## Si(CH3)3(N(CH3)2)* → Si(CH3)3* + N(CH3)2* on the Mo(110) surface
harmonic transition-state theory on RPBE//rev-vdW-DF2 results
remark: a lower path, on which other bonds change too, may exist; only an estimate, as no saddle converged; the reactant is unbound in this method, so this means little
200 °C forward rate constant, log10(k/s⁻¹): -0.1
300 °C forward rate constant, log10(k/s⁻¹): 2.1
400 °C forward rate constant, log10(k/s⁻¹): 3.6

## layer of (100)-oriented o-Hf0.5Zr0.5O2 with an amorphous SiO2 underlayer, Si atom (bonded to 3 O at 1.64 to 1.73 Å and 1 Hf at 2.83 Å; 1.3 Å from the defect's centre; 0.4 Å into the amorphous SiO2 from the interface) at an O vacancy (charge -1; spin moment 1 μB; 0.3 Å into the orthorhombic Hf0.5Zr0.5O2 from the interface) in a stack
HSE06 ΔSCF results
remark: atoms' shifts narrowly missed their lab check; one small model of the interface; the alloy is an ordered stand-in; the mean of any spin-split line; the frozen core made Si's shifts 12% too large in test molecules
core-level shift (CLS) of Si 2p from its mean binding energy inside the pristine (defect-free) amorphous SiO2: -2.42 eV

## the gas-phase dissociative ionization e⁻ + MoCl(CO)2 → Mo(CO)2 + Cl⁺ + 2 e⁻
PBE0-D3(BJ)//ωB97X-D3(BJ) results
remark: not checked against measurements; a ground state's spin is unsure
thermodynamic threshold (T = 0 K): 17.28 eV

## two-atom system of uncharged Br and Sn in free space, ΔE = E_pair − ΣE_atom, lowest electronic state identified
scalar-relativistic ωB97M-V results
remark: not checked against measurements
interaction energy ΔE_int at 0.3 Å: 10416.0 eV
interaction energy ΔE_int at 0.35 Å: 7076.1 eV
interaction energy ΔE_int at 0.4 Å: 4998.4 eV
interaction energy ΔE_int at 0.45 Å: 3518.5 eV
interaction energy ΔE_int at 0.5 Å: 2545.9 eV
interaction energy ΔE_int at 0.6 Å: 1444.0 eV

## wet-etch step in which aqueous HF cleaves the Si-Si bond of the Si(GeH3)(SiH3)(OH)-SiH3 cluster representing SiGe, 1 M etchant, 3 more waters treated explicitly, associative channel
r2SCAN-D4/SMD//B3LYP-D4 results
remark: this method missed its lab check
Gibbs free energy barrier at 25 °C (largest rise from the reactants or any preceding minimum): 92.0 kJ mol⁻¹
per-bond log10 TST rate (rate in s⁻¹) for 1 M etchant at T = 25 °C: -3.3

## the gas-phase reaction Al(CH3CH(CH3)O)(CH3)2 + cyclo[NHSiH2NHSiH2] → Al(NHSiH2NHSiH2CH3)(CH3CH(CH3)O)(CH3), second reactant: a molecular model of a silazane ring of two Si; surface modeled: silicon nitride
ωB97M-V//ωB97X-D3(BJ) results
quantum tunnelling correction factor at 100 °C from the Eckart model for the highest transition state: 1
quantum tunnelling correction factor at 200 °C from the Eckart model for the highest transition state: 1
quantum tunnelling correction factor at 300 °C from the Eckart model for the highest transition state: 1
quantum tunnelling correction factor at 400 °C from the Eckart model for the highest transition state: 1

## tetragonal (P42/nmc) ZrO2 co-doped with 6.25 at.% In and 6.25 at.% Nb (cation basis), zero pressure, one Zr28In2Nb2O64 SQS
r2SCAN meta-GGA results
remark: not checked against measurements
shortest edge length of the pseudo-cubic unit cell: 5.090 Å
length of the middle pseudocubic axis: 5.094 Å
longest pseudocubic lattice parameter: 5.251 Å

## W (110), bare, reaction MoCl5 → MoCl4* + Cl* at a full inhibitor layer of p-toluidine (bound by toluidine → C7H8N* + ½ H2; 2.0 per nm²), less one molecule per cell,, slab cell with a surface area of 1.48 nm²
r2SCAN+rVV10 results
remark: not checked against measurements; from a constrained structure, not a true saddle
ΔE_TS (vs. separated reactants): -7.52 eV
barrier height measured from the adsorbed state: 0.15 eV
inhibitor-induced shift in transition-state energy (inhibited minus uninhibited surface, each at its best site): -0.76 eV